Calculated properties

Calculations on CoNb in Pm-3m, #221 (+0.5% uniaxial strain along [111]) with AM05 yield a density of states within about 0.4 eV of the Fermi energy of 1.272 states/eV per atom and a largest local spin magnetic moment μ_spin of 1.019 Bohr magnetons. With PBE, we obtain for orthorhombic NiGe in Pnma (-1.5% uniaxial strain along [100]) a density of states within about 0.2 eV of the Fermi energy of 0.329 states/eV per atom, an E_strain of 1.587 meV atom⁻¹ and a σ (uniaxial, tension positive) of -2.094 GPa. Calculations on Zr2N in P42/mnm, #136 with PBEsol yield a cell volume per atom of 15.7 A^3/atom. With PBE+U, we obtain for FeLiC2O6 in R32, #155 (-1.5% uniaxial strain along [0001]) a largest local spin magnetic moment μ_spin of 4.219 Bohr magnetons. With PBEsol, we obtain for AgAuCd2 in Fm-3m, #225 a density of states within about 0.2 eV of the Fermi energy of 0.246 states/eV per atom and an average electron speed at the Fermi level of 14.59 10⁵ m/s. Measurements on unstrained V2Zr (Fd-3m) find a band gap of 0 eV (a metal, no gap). Calculations on MgCu2-type V2Zr (+1.2% biaxial strain in the (001) plane) with LDA yield a calculated E_gap of 0.00 eV. With revTPSS, we obtain for Ge2ZrTiO6 in I4mm, #107 a hole effective mass (harmonic mean over directions) of 0.593 m_0. With PET-OMat-S (machine-learned potential), we obtain for NbTaO5 in Pmn21, #31 (-1.5% biaxial strain in the (001) plane) a cell volume per atom of 14.2 A^3/atom. Calculations on RuIrGeSi in P4mm with MACE-MPA-0 (machine-learned potential) yield a cell volume per atom of 13.6 A^3/atom. Calculations on Ti3B2Si in P63/mmc, #194 with r2SCAN yield a density of states within about 0.4 eV of the Fermi energy of 0.527 states/eV per atom. With PBEsol, we obtain for SiP2O7 in P63/m, #176 (+2% biaxial strain in the (0001) plane, other dimensions held) an E_strain of 3.589 meV atom⁻¹ and a direction-averaged in-plane stress σip (positive for tension) of 2.988 GPa. With rSCAN, we obtain for WMoN2 in P-3m1 (+4.5% shear strain between [0001] and [1-100]) a density of states within about 0.2 eV of the Fermi energy of 0.442 states/eV per atom and an average electron speed at the Fermi level of 7.259 10⁵ m/s. Calculations on In7AlAs8 in P-42m with SCAN (remark: doubtful: it includes the strain energy of another functional's geometry) yield an enthalpy of formation of -0.36 eV per atom. Experiment gives NaCl (Fm-3m) a band gap of 8.97 eV. Calculations on rock-salt NaCl with GW (G0W0 from PBEsol) yield a calculated E_gap of 8.09 eV. Calculations on ilmenite NbLiO3 (-1.5% biaxial strain in the (0001) plane) with PET-OMAD-S (machine-learned potential) yield an E_strain of 4.734 meV atom⁻¹ and a direction-averaged in-plane stress σip (positive for tension) of -4.620 GPa. With PBE+D3(BJ), we obtain for ordered SnS1.25Se0.75 in Cm, #8 (remark: doubtful) a hole effective mass (harmonic mean over directions) of 0.680 m_0.